Rh3Pb [Fmmm] | LDA (VWN) | near-Fermi-level density of states (DOS, window half-width ≈ 0.4 eV) 1.160 states/eV per atom
beta-MoB2 [R-3m], Cl substituting for B (site 2 of 2), 1 in 16 | DFT-LDA | near-Fermi-level density of states (DOS, window half-width ≈ 0.4 eV) 0.295 states/eV per atom
Au5Ag2In6Sb2 [P1], neutral vacant gold site (VAu) (site 4 of 5), supercell of 30 atoms | r²SCAN-L | near-Fermi-level density of states (DOS, window half-width ≈ 0.4 eV) 0.332 states/eV per atom
Au3In2Sb [Cmcm] | r²SCAN+SOC | near-Fermi-level density of states (DOS, window half-width ≈ 0.4 eV) 0.356 states/eV per atom
Np4AsP3 [Im-3m] | DFT (PBEsol) | near-Fermi-level density of states (DOS, window half-width ≈ 0.4 eV) 2.276 states/eV per atom | spin polarization near the Fermi level 87.30 % | VRH shear modulus G 29.37 GPa | Hill Young's modulus EH 81.15 GPa | maximum phonon frequency at Γ (simulation cell) 250.2 cm⁻¹ | max. atomic spin moment ms 3.382 Bohr magnetons
Zr2NiGeSi [C2/m] | DFT (PBEsol) | near-Fermi-level density of states (DOS, window half-width ≈ 0.4 eV) 0.544 states/eV per atom
ZrAuGa [Pnma] | DFT (PBEsol) | near-Fermi-level density of states (DOS, window half-width ≈ 0.4 eV) 0.391 states/eV per atom
NbCoP [P31m], neutral vacant niobium site (VNb), supercell of 27 atoms | AM05 | near-Fermi-level density of states (DOS, window half-width ≈ 0.4 eV) 0.796 states/eV per atom
HfSnS2Te2 [Cm] | DFT (PBEsol) | near-Fermi-level density of states (DOS, window half-width ≈ 0.4 eV) 0.324 states/eV per atom
V3Mo5 [Im-3m], neutral vacant molybdenum site (Va_Mo) (next to 2 Mo and 6 V), supercell of 32 atoms | r²SCAN-L | near-Fermi-level density of states (DOS, window half-width ≈ 0.4 eV) 0.816 states/eV per atom
VMo3Ga2C2 [P3m1], neutral carbon on the gallium site (C_Ga) (next to 6 Ga and 6 Mo), supercell of 32 atoms | DFT-LDA | near-Fermi-level density of states (DOS, window half-width ≈ 0.4 eV) 0.580 states/eV per atom
VSn3S6Se2 [P2/m], gallium incorporated on the tin sublattice (Ga_Sn) (site 2 of 3), 1 out of 6 | r²SCAN+D3(BJ) | near-Fermi-level density of states (DOS, window half-width ≈ 0.4 eV) 0.311 states/eV per atom | spin polarization near the Fermi level 50.53 % | total spin moment per cell 1.248 Bohr magnetons | max. atomic spin moment ms 1.032 Bohr magnetons
Ca4Mg3 [R-3] | AM05 | near-Fermi-level density of states (DOS, window half-width ≈ 0.4 eV) 0.909 states/eV per atom
Nb5In [P4/mmm] | DFT (PBEsol) | near-Fermi-level density of states (DOS, window half-width ≈ 0.4 eV) 0.827 states/eV per atom
ScRu2P2 [I4/mmm] | r2SCAN meta-GGA | near-Fermi-level density of states (DOS, window half-width ≈ 0.4 eV) 0.360 states/eV per atom
HfZrAsP [P63mc], antimony incorporated on the phosphorus sublattice (SbP), 1 out of 8 | r2SCAN meta-GGA | near-Fermi-level density of states (DOS, window half-width ≈ 0.4 eV) 0.288 states/eV per atom